Computed values

Q: What does ωB97M-V/SMD//B3LYP-D4 give for the reaction in which Cl2 in water oxidizes the indium–phosphorus bond of the InP model cluster In(OH)2(H2O)-PH2 (microsolvated by 3 additional H2O, c(etchant) = 1 mol/L, oxidation in multiple steps) (remark: this method missed its lab check; a lower path may exist; the metal has fewer neighbors than in many solids, so may react far more easily than its film; the metal may hold too few waters; ωB97M-V's barriers on metals are below measured ones)?
A: The gas-phase electronic part of the Gibbs energy barrier at 25 °C is 28.4 kJ/mol, the continuum solvation part of the Gibbs energy barrier at 25 °C is -24.5 kJ/mol, the zero-point part of the Gibbs energy barrier at 25 °C is -1.7 kJ/mol, the thermal enthalpy part of the Gibbs energy barrier at 25 °C is -1.9 kJ/mol and the entropic (-TΔS) part of the Gibbs energy barrier at 25 °C is 3.3 kJ/mol.

Q: What does hybrid DFT (HSE06) give for a near-interface Si dangling bond with three Si back-bonds at HfSiO4/Si(001) (0.5 Å into the Si from interface 2, the lower (001) face of Si against HfSiO4, total charge 0, reaction: Si• + H2O → Si-OH + H) (remark: one path at one site in one model; the released atom ends up bonded, not free; an end point may not be fully relaxed; the path dips below its start; not checked against measurements)?
A: The energy of the initial state relative to the neutral dangling bond alone and H2O in the gas is -0.02 eV.

Task: estimate the optB86b-vdW on r2SCAN geometries result for Re diffusion via vacancies in cubic ScAl (Pm-3m) (from substitutional Re on the Sc sublattice plus an Sc vacancy, the most stable pair having Re on an Al site) (remark: the same calculation in r2SCAN missed its lab check).
Answer: activation energy of diffusion at a fixed vacancy concentration 1.19 eV

Q: What does optB88-vdW on rev-vdW-DF2 geometries give for an ordered monolayer of the aminosilane C15H35NOSi (O-H* + R-SiMe2(NMe2) → O-SiMe2R* + HNMe2, R = 11-hydroxyundecyl) on 4H-SiC (0001) bearing a single OH on each uppermost Si atom (grafting density 3.05 molecules/nm², 1 per simulation cell) (remark: not checked against measurements; on the hexagonally stacked one of this polytype's two terraces)?
A: The reaction energy per molecule (from the uncoated surface and the gas, negative if favourable) is -1.43 eV.

Q: What does G0W0@ωB97X-D3(BJ)//ωB97X-D3(BJ) give for gaseous GaCl2(AsH3) (name: (arsine)dichlorogallium) (remark: not checked against measurements)?
A: The binding energy of occupied level 7 (counted from the highest, with levels of like energy grouped) is 12.3 eV, the binding energy of occupied level 8 (counted from the highest, with levels of like energy grouped) is 12.5 eV, the binding energy of occupied level 9 (counted from the highest, with levels of like energy grouped) is 14.7 eV, the binding energy of occupied level 10 (counted from the highest, with levels of like energy grouped) is 14.8 eV, the binding energy of occupied level 11 (counted from the highest, with levels of like energy grouped) is 15.2 eV and the binding energy of occupied level 12 (counted from the highest, with levels of like energy grouped) is 22.2 eV.

Task: estimate the r2SCAN on r2SCAN+rVV10 geometries result for an O atom (in C8H10O2Ru; bonded to C) of the adsorbed product of the step Ru(dmbd)(CO)3 → Ru(dmbd)(CO)2* + CO (dmbd = 2,3-dimethylbutadiene) on hydroxylated monoclinic HfO2(-111), with 2.3 terminal OH and 2.3 bridging OH per nm² (coverage 0.76 per nm²) (remark: the product may have lower forms).
Answer: Bader charge of O (ground state) -1.16 e, Bader charge of O (with the core hole, counting its charge) -0.69 e and adsorbate's gain of Bader electrons with the core hole (which overstates the charge transfer) 0.13

Q: What does DFT-PBEsol give for diffusion of the pair of substitutional Ru and a vacancy on Al sites along the Σ3 (112)[1-10] symmetric tilt grain boundary in L12 Al3Sc (remark: not checked against measurements)?
A: The migration barrier (along [1-10]) is 1.27 eV, the migration barrier (along [11-1]) is 1.59 eV, the migration barrier in the easiest direction minus the bulk's is -0.73 eV and the migration barrier in the easiest direction minus the bulk's, plus the segregation energy is -1.02 eV.

Q: What does optB86b-vdW give for an AbC AcB-stacked antiparallel heterobilayer of MgCl2 on PtSe2 (stacking sequence read from the bottom up, capital letters denote anions, lattice-matched by strain) (remark: not checked against measurements; sensitive to the choice of valence shells)?
A: The interlayer spacing between the facing atomic planes is 3.155 Å.

Q: What does ωB97M-V//ωB97X-D3(BJ) give for the gas-phase ligand exchange Rh(acac)(cod) + Al(CH3)2Cl → Rh(cod)Cl + Al(acac)(CH3)2 (acac: acetylacetonate, cod: 1,5-cyclooctadiene)?
A: The Eckart tunneling factor at the highest transition state (100 °C) is 1, the Eckart tunneling factor at the highest transition state (200 °C) is 1, the Eckart tunneling factor at the highest transition state (300 °C) is 1 and the Eckart tunneling factor at the highest transition state (400 °C) is 1.

Q: What does r2SCAN+rVV10 give for PH3 at the mono-F-terminated Si(111) surface, one F per topmost Si (undissociated, 0.87 molecules/nm²) (remark: not checked against measurements; an idealized termination)?
A: The adsorption energy (negative if bound) is -0.21 eV.

Q: What does r2SCAN+rVV10//rev-vdW-DF2 give for the splitting of surface-bound Ta(CH3O)5(NH) into surface-bound Ta(CH3O)5 and NH on the nitrogen-terminated (10-11) face of the epsilon phase of TaN (remark: this method puts whole depositions too far uphill)?
A: The reaction energy (each species adsorbed separately) is -0.93 eV.

Task: estimate the PBEsol ΔSCF on r2SCAN geometries result for a P-site vacancy complexed with a N dopant on a P site in cubic InP (F-43m) (charge -1, atom: P with 4 In at 2.54 to 2.63 Å, 4.1 Å from the defect) (remark: such values missed their lab check, which had only other elements; one k-point can split like atoms by about 0.3 eV).
Answer: core-level P 2p binding-energy shift (relative to the perfect crystal) -0.43 eV

Task: estimate the RPBE result for an isolated Zr atom adsorbed at the B-type ledge of Rh(111) (triangular microfacet geometry).
Answer: energy at the step's foot relative to the terrace -0.685 eV

Task: estimate the r2SCAN on HSE06 geometries result for a Cd dopant on a Ga site in monoclinic Ga2O3 (charge +1, spin 1, on the Ga site with 6 O at a mean 2.00 Å, about Cs symmetry, nucleus: Ga with 4 O at 1.82 to 1.89 Å, 3.33 Å from the atom with the most spin).
Answer: quadrupole coupling eQVzz/h of ⁶⁹Ga 21.2 MHz and net spin on the atom (in its Voronoi cell) -0.002 electrons

Task: estimate the HSE06 on r2SCAN geometries result for a Ga atom (bonded to 4 O; 3.43 Å from the defect) at an O vacancy (charge 0; the missing O was bonded to 4 Zn; nearest metals Zn at 1.7 Å, Zn at 1.8 Å, Zn at 2.0 Å, Zn at 3.1 Å and Zn at 3.3 Å) in amorphous Ga-Zn oxide (Ga:Zn = 1:2) (remark: such values missed their lab check; a learned potential made the glass).
Answer: quadrupole coupling C_Q of ⁷¹Ga -13.5 MHz

Task: estimate the hybrid DFT (HSE06) result for a H interstitial defect complexed with a Ca dopant on a Zr site in baddeleyite (ZrO2) (charge 0, spin 1/2, about C1 symmetry, nucleus: Zr with 7 O at 2.07 to 2.23 Å, 3.56 Å from the atom with the most spin, mean of 2 alike) (remark: this charge is never the stable one; the isotropic part lacks core polarization).
Answer: axial ⁹¹Zr hyperfine coupling b (A∥ = a + 2b) -0.54 MHz